InAlAsSb (R3m) (-1.5% uniaxial strain along [0001], other dimensions held) was studied in PBE, where its wavenumber of the lowest-lying optical phonon at the Brillouin zone centre (negative if imaginary) equals 43.48 cm-1. NbMoN₂ (P3̄m1) was studied in PET-OMAD-S (machine-learned potential), where its wavenumber of the lowest-lying optical phonon at the Brillouin zone centre (negative if imaginary) equals 176.1 cm-1.